At the r2SCAN+rVV10 level, Ca2RhPt3 (space group R-3m, no. 166) (+4.5% shear strain between [1-100] and [0001]) shows a calculated energy gap of 0.00 eV.
According to PBEsol+D3(BJ), Al2B3N5 (space group I-4m2, no. 119) (at 5 GPa) has a calculated energy gap of 2.36 eV.
At the HSE06+D3(BJ) level, PoTe3Se8 (space group P2/m, no. 10) shows a calculated energy gap of 0.54 eV.
At the DFT (r2SCAN) level, TaGe (space group Fdd2, no. 43) shows a calculated energy gap of 0.00 eV.